DFT results

crystal	symmetry	system	functional	remark	result
NbO6Sr2Ti	P4/mmm	+3% equibiaxial strain in (001), other strain components zero	PBE	-	electronic density of states near the Fermi level (within about 0.2 eV) 0.232 states/eV per atom; strain-induced change in total energy 26.75 meV/atom; half-trace of the in-plane stress tensor (compression negative) 10.54 GPa
ordered Si0.5Sn0.5	R-3m	-	PET-OMat-S (machine-learned potential)	without LO-TO splitting	highest optical phonon frequency at Γ 374 cm⁻¹